{"compound": "Y6MnSn2S14", "space_group": "P3, #143", "method": "r²SCAN", "total magnetic moment per atom [μ_B/atom]": 0.0}
{"compound": "Cu2Ru3O8", "space_group": "C2/m, #12", "method": "r2SCAN+U", "heat of formation [eV atom⁻¹]": -1.0}
{"compound": "Sc2Ga2Al", "space_group": "Fdd2, #43", "method": "r²SCAN", "plasma frequency [eV]": 3.26, "RMS Fermi velocity [×10⁵ m/s]": 3.35, "bulk resistivity × electron mean free path [×10⁻¹⁶ Ω m²]": 16.7, "lowest plasma frequency ω_p [eV]": 2.39, "highest plasma frequency ω_p in any direction [eV]": 3.81, "ρλ product along the best axis [×10⁻¹⁶ Ω m²]": 12.9}
{"compound": "lithium iron dioxide", "space_group": "Pna2_1, #33", "method": "r2SCAN+U shifted to the HSE06 gap", "E_onset (direct absorption, α = 1/μm) [eV]": 4.73, "calculated absorption threshold measured from the band-gap energy [eV]": 0.09, "E_onset (direct absorption, α = 10/μm) [eV]": 4.80, "direct absorption coefficient at 589 nm [per μm]": 0.00, "ideal solar cell efficiency for a 0.5 μm thick absorber with direct absorption only [%]": 0.0}
{"compound": "MgHf2Mo", "space_group": "P4/mmm", "method": "r²SCAN", "heat of formation [eV atom⁻¹]": 0.0}
{"compound": "Pd2InSn2", "space_group": "Pmmn", "system": "119Sn Mössbauer spectrum", "method": "r²SCAN", "mean isomer shift δ with respect to CaSnO3 or SnO2 [mm/s]": 2.05}
{"compound": "Rb3Bi2SbTe6", "space_group": "C2/m, #12", "method": "HSE06", "calculated energy band gap [eV]": 1.4}
{"compound": "calcite lutetium orthoborate", "method": "r²SCAN", "per-atom electron population of the occupied Lu(5d) states": 1.1, "band center ε_5d − E_VBM of occupied Lu states [eV]": -3.38, "per-atom electron population of the occupied Lu(4f) states": 14, "band center ε_4f − E_VBM of occupied Lu states [eV]": -1.84, "per-atom electron population of the occupied B(2p) states": 1.0, "band center ε_2p − E_VBM of occupied B states [eV]": -4.57}
{"compound": "Sc3CoSi3", "space_group": "C2/m", "method": "r²SCAN", "NN Co–Si separation [Å]": 2.26, "shortest Si–Si distance [Å]": 2.44, "NN Sc–Si separation [Å]": 2.71}
{"compound": "CaRhAl", "space_group": "Pnma, #62", "method": "r²SCAN", "mean atoms-in-molecules (AIM) charge on Ca [e]": 1.32, "mean atoms-in-molecules (AIM) charge on Rh [e]": -2.57, "mean atoms-in-molecules (AIM) charge on Al [e]": 1.26}
{"compound": "BaAs2P", "space_group": "C2/m, #12", "method": "r2SCAN+rVV10", "ratio of bulk modulus to shear modulus": 1.80, "longitudinal elastic wave velocity (v_l) [km s⁻¹]": 3.95, "transverse sound velocity [km s⁻¹]": 2.23, "average sound speed v_avg [km s⁻¹]": 2.48, "θ_D [K]": 247, "glass limit of κ_lat [W m-1 K-1]": 0.52}
{"compound": "Ca2MgIr2", "space_group": "Immm, #71", "method": "r²SCAN", "total magnetic moment per atom [μ_B/atom]": 0.1}
{"compound": "CuTeSeCl", "space_group": "P2_1/c, #14", "method": "HSE06", "calculated energy band gap [eV]": 1.8}
{"compound": "CaSnSb", "space_group": "P4/nmm", "method": "r2SCAN+rVV10", "average interband contribution to Im(ε) in the 800–2500 nm range": 7.9}
{"compound": "LiBaCu2P2", "space_group": "P-3m1", "method": "r²SCAN", "average Bader volume of Li [Å3]": 3.2, "average Bader volume of Ba [Å3]": 26.1, "average Bader volume of Cu [Å3]": 14.5, "average Bader volume of P [Å3]": 23.8}
{"compound": "ZrS2Br12", "space_group": "R-3m, #166", "method": "r2SCAN+rVV10", "ΔE_hull [meV per atom]": 22, "cohesive energy [eV atom⁻¹]": 2.53, "volumetric mass density [g/cc]": 3.34}
{"compound": "C12H28N2O4Pd", "space_group": "P-1, #2", "method": "r2SCAN+rVV10", "a-axis hole effective mass [m_e]": 13}
{"compound": "Sc4BSe3", "space_group": "Cmmm", "method": "r²SCAN", "NN Sc–B separation [Å]": 2.40, "NN Sc–Se separation [Å]": 2.69}
{"compound": "Rb7Au5H2", "space_group": "Immm", "method": "r²SCAN", "Au 5d projected DOS at the Fermi level (states/eV per Au atom)": 0.007, "H 1s projected DOS at the Fermi level (states/eV per H atom)": 0.020}
{"compound": "Gd2SiAt2", "space_group": "P-3m1, #164", "method": "r2SCAN+rVV10", "NN Gd–Si separation [Å]": 2.92, "NN Gd–At separation [Å]": 3.26}
{"compound": "Y4Co3", "space_group": "R-3m, #166", "method": "r²SCAN", "average Bader volume of Y [Å3]": 18.0, "average Bader volume of Co [Å3]": 26.8}
{"compound": "ordered Y2AgIn0.5Al0.5", "space_group": "R-3m, #166", "method": "r²SCAN", "EFG V_zz (Al) [×10²¹ V/m²]": -0.15, "(V_xx − V_yy)/V_zz at the Al site": 0.00, "magnitude of C_Q(Al) [MHz]": 0.540, "Al NQR frequency ν_NQR (highest line) [MHz]": 0.162}
{"compound": "BeGeAsP", "space_group": "Cc", "method": "r²SCAN", "r2SCAN band gap without spin-orbit coupling [eV]": 0.97}
{"compound": "Mg2CoRhAs2", "space_group": "Ibam, #72", "method": "r²SCAN", "per-atom electron population of the occupied As(4p) states": 4.2, "occupied As 4p band center relative to the Fermi level [eV]": -4.21}